Computed values

- B-for-C substitution in the near-interface region of SiO2 on polar-oriented 4H-SiC, 3.8 Å into the 4H-SiC from interface 1, the Si face, (0001), of 4H-SiC against SiO2: r²SCAN (remark: one site in one model; one charge is only metastable; the same calculation in HSE06 missed its lab check) thermodynamic charge-state transition energy (+1/0) measured from the valence band top of 4H-SiC -0.16 eV